Calculated properties

Formula; Theory; Remark; Enthalpy of reaction at 298 K [eV]
the reaction MoOCl4(g) + 1/2 (CH3)3CNH2(g) → Mo(s) + 1/2 CH3CN(g) + CO(g) + 4 HCl(g); ωB97M-V with measured sublimation enthalpies; this method missed its lab check; 1.23